Simulation summary

compound & system & theory & result \\
\hline
aqueous [MoOF4(OH)]²⁻ & octahedral, doublet & B3LYP-D4/C-PCM with no outer waters & O–H bond length of the H with the most positive partial charge 0.970 Å; ZPE 60.2 kJ mol⁻¹; Mo coordination number 6 \\
monoanion [Ni(HO2)3(H2O)3]⁻ in water solution & octahedral, triplet, ligand bound by 3 O, protonated at O ×3; ligand, in any protonation state: peroxide & B3LYP-D4/C-PCM with no outer waters & O–H bond length of the H with the most positive partial charge 0.971 Å; ZPE 325.5 kJ mol⁻¹; Ni coordination number 6 \\
[SnCl4(H2O)2] in water & oct., spin mult. 1 & B3LYP-D4/C-PCM with no outer waters & O–H bond length of the H with the most positive partial charge 0.975 Å; ZPE 144.0 kJ mol⁻¹; Sn coordination number 6 \\
aqueous [Pb(NH3)(H2O)5]²⁺ & distorted pentagonal pyramidal, singlet & B3LYP-D4/C-PCM with no outer waters & O–H bond length of the H with the most positive partial charge 0.971 Å; ZPE 406.4 kJ mol⁻¹; Pb coordination number 6 \\
[Sn(C6H4O2)(OH)2(H2O)2] in water & octahedral, singlet, ligand bound by 2 phenolic O; ligand, in any protonation state: catecholate & B3LYP-D4/C-PCM with no outer waters & O–H bond length of the H with the most positive partial charge 0.974 Å; ZPE 425.5 kJ mol⁻¹; Sn coordination number 6 \\
[Zn(C2H6O7P2)(H2O)4] in water & octahedral, singlet, ligand bound by 2 phosphoryl O, protonated at alcohol O and phosphoryl O ×2; ligand, in any protonation state: 1-hydroxyethane-1,1-diphosphonate & B3LYP-D4/C-PCM with no outer waters & O–H bond length of the H with the most positive partial charge 0.972 Å; ZPE 542.2 kJ mol⁻¹; Zn coordination number 6 \\
aqueous-phase C4H6O5 & singlet, protonated at alcohol O and carboxyl O ×2; ligand, in any protonation state: L-malate & B3LYP-D4/C-PCM with no outer waters & O–H bond length of the H with the most positive partial charge 0.977 Å; ZPE 286.2 kJ mol⁻¹ \\
[CrCl3(H2O)3] in water & octahedral, S = 3/2 & B3LYP-D4/C-PCM with no outer waters & O–H bond length of the H with the most positive partial charge 0.973 Å; ZPE 205.5 kJ mol⁻¹; Cr coordination number 6 \\
[B(C2O4)(OH)(H2O)] in water & tetrahedral, singlet, ligand bound by 2 carboxyl O; ligand, in any protonation state: oxalate & B3LYP-D4/C-PCM with no outer waters & O–H bond length of the H with the most positive partial charge 0.977 Å; ZPE 190.2 kJ mol⁻¹; B coordination number 4 \\
aqueous [Zn(HO2)(H2O)5]⁺ & octahedral, singlet, ligand bound by 1 O, protonated at O; ligand, in any protonation state: peroxide & B3LYP-D4/C-PCM with no outer waters & O–H bond length of the H with the most positive partial charge 0.971 Å; ZPE 362.8 kJ mol⁻¹; Zn coordination number 6 \\
aqueous [Au(C2H3N3)(H2O)]⁺ & linear, singlet, ligand bound by 1 ring N, protonated at ring N; ligand, in any protonation state: 1,2,4-triazole & B3LYP-D4/C-PCM with no outer waters & O–H bond length of the H with the most positive partial charge 0.975 Å; ZPE 229.2 kJ mol⁻¹; Au coordination number 2 \\
C4H4O6(2−) (solvent: water) & singlet, protonated at alcohol O ×2; ligand, in any protonation state: L-tartrate & B3LYP-D4/C-PCM with no outer waters & O–H bond length of the H with the most positive partial charge 0.979 Å; ZPE 233.3 kJ mol⁻¹ \\